Simulation summary

[r2SCAN+rVV10] wurtzite ZnO(10-10) face after fluorination to 11.9 F atoms per nm², surface Zn atom (bonded to 3 O and 2 F; 1.4 Å below the adsorbate-free surface's top heavy atom) beside intact adsorbed aniline, at a coverage of 0.75/nm² (remark: the surface is metastable, as it has a lower form; a bond of the surface opens): shortest Zn–O bond length = 1.94 Å, maximum Zn–O bond length = 2.23 Å, shortest Zn–F bond length = 1.99 Å, maximum Zn–F bond length = 2.09 Å